Calculated properties

SevenNet-l3i5 (machine-learned potential) gives Ni3CoSe2S2 (space group Cmm2, no. 35) a formation energy of -0.37 eV/atom.

MACE-MPA-0 (machine-learned potential) predicts that VTaO4 (space group Pmc21, no. 26) (remark: without LO-TO splitting) has a highest zone-center phonon frequency of 738 cm-1.